Simulation summary

Formula	Symmetry	Method	Computed band gap [eV]
Y4CoAl3W4O24	P1	HSE06	3.8
triclinic NaMg$_{5}$CdInO$_{8}$	P$\bar{1}$, triclinic	HSE06	3.5
tetragonal PdBeSi	P4/nmm, tetragonal	LDA	0.0
tetragonal Mg$_{3}$CdPo$_{4}$	I$\bar{4}$2m, tetragonal	HSE06	1.4